Task: estimate the transition-state theory on rev-vdW-DF2//r2SCAN+rVV10 result for the reaction MoCl5 → MoCl4* + Cl* at a full inhibitor layer of (dimethylamino)trimethylsilane (bound by SiMe3(NMe2) + F* → C2H6N* + SiC3H9F; 2.5 per nm²) on amorphous HfO2 with 6.7 F per nm² (1.19 nm² cell, gas at 10 Pa) (remark: not checked against measurements; a surface atom is drawn up, over an unknown barrier; one patch of a glass that a learned potential made; the product can fall back, so it assumes a further step that takes 1 s; the slab has a lower form; with estimated vibrations).
Answer: log10 of the site-normalized net reaction rate in s⁻¹ at 250 °C, with competing channels neglected -4.6, log10 of the site-normalized net reaction rate in s⁻¹ at 400 °C, with competing channels neglected -6.5 and log10 of the site-normalized net reaction rate in s⁻¹ at 550 °C, with competing channels neglected -7.7

Task: estimate the HSE06-D3(BJ)//r2SCAN+rVV10 result for the reaction O-[C3H9Si]* + Si(OH)(OtBu)3 → O-Si(OtBu)3* + [C3H9Si]OH (Si(OH)(OtBu)3 = tris(tert-butoxy)(hydroxy)silane) at a full inhibitor layer of (dimethylamino)trimethylsilane (bound by SiMe3(NMe2) + H* → SiC3H9* + C2H7N; 2.8 per nm²), less one molecule per cell, on amorphous SiO<sub>2</sub> with 4.1 OH per 100 Å² of surface (1.45 nm² cell) (remark: not checked against measurements; a higher saddle may lie on the way; one patch of a glass that a learned potential made; the slab has a lower form).
Answer: transition-state energy referenced to the reactants at infinite separation 2.56 eV and ΔE‡ (from the adsorbed state) 3.57 eV

Task: estimate the r2SCAN+rVV10 result for the reaction RuO4 → RuO3* + O* at a full inhibitor layer of 1-hexyne (bound by BuCCH → C6H9* + ½ H2; 5.6 per nm²), less one molecule per cell, on bare TiN(100) slab (1.78 nm² cell) (remark: not checked against measurements; a surface atom is drawn up, over an unknown barrier; its electronic state is in doubt; other bonds change too; the inhibitors move aside, over an unknown barrier).
Answer: ΔE, separated reactants → adsorbed products -6.59 eV

Task: estimate the transition-state theory on rev-vdW-DF2//r2SCAN+rVV10 result for the reaction C4H12NSi* → CH3* + C3H9NSi* at a full inhibitor layer of bis(dimethylamino)dimethylsilane (bound by SiMe2(NMe2)2 → SiC4H12N* + C2H6N*; 1.3 per nm²) on pristine W(110) (1.48 nm² cell) (remark: r2SCAN+rVV10 missed its lab check on layers' densities and losses; with estimated vibrations).
Answer: Arrhenius activation energy in the forward direction at 250 °C 0.72 eV, log10[k₊ (s⁻¹)] for the forward reaction at 250 °C 6.0 and log10 of the gross forward rate per site in s⁻¹ at 250 °C, not corrected for the reverse reaction 6.0

Q: What does transition-state theory on r2SCAN+rVV10 give for MoCl5 adsorbed on a full inhibitor layer of (dimethylamino)trimethylsilane (bound by SiMe3(NMe2) → SiC3H9* + C2H6N*; 1.1 per nm²), less one molecule per cell, on Ru(0001)-(2×2)-O (0.25 ML, hcp sites) (1.76 nm² cell, gas at 10 Pa) (remark: not checked against measurements; with estimated vibrations)?
A: The log10 θ<sub>eq</sub> of the intact molecule at 400 °C, neglecting reactions is 0.0.